crystal	symmetry	theory	net magnetic moment [μB/atom]	observed
monoclinic AcHfF$_{7}$	P2$_{1}$/m, No. 11	r²SCAN	0.00	-
monoclinic As$_{2}$Te$_{3}$	C2, No. 5	rev-vdW-DF2	0.00	-
LiCdMn2Se4	I-4	PBE	0.00	-
orthorhombic Ca$_{2}$CdAs$_{2}$	Cmc2$_{1}$, No. 36	HSEsol	0.00	-
Nb₂BaKSe₆	P6̄m2	r2SCAN+rVV10	0.00	-
orthorhombic HfTiMo	Cmcm, No. 63	PBE	0.00	-
RhPdZn2	Fm-3m	r²SCAN	0.00	-
cubic FeNbF$_{6}$	Fm$\bar{3}$m, No. 225	PBE	0.38	-
tetragonal TaBO$_{4}$	I4$_{1}$/amd, No. 141	PBEsol	0.00	-
trigonal Th$_{2}$ZrPt$_{3}$Sn$_{3}$	P3m1, No. 156	r²SCAN	0.00	-
cubic Fe$_{3}$Rh	Pm$\bar{3}$n, No. 223	PBE	2.22	Fe0.75Rh0.25 (alloy): saturation moment per atom = 2.39 μB (0 K)
Ba3SiS5	I4/mcm	PBE	0.00	-
rhombohedral K$_{4}$FeO$_{3}$	R3, No. 146	r2SCAN+rVV10	0.50	-
trigonal PbNb$_{2}$S$_{2}$	P$\bar{3}$m1, No. 164	PBE	0.00	-
trigonal AgRhP$_{2}$S$_{6}$	P$\bar{3}$1c, No. 163	r²SCAN	0.00	-
cubic CsGaI$_{4}$	F$\bar{4}$3m, No. 216	r2SCAN+rVV10	0.00	-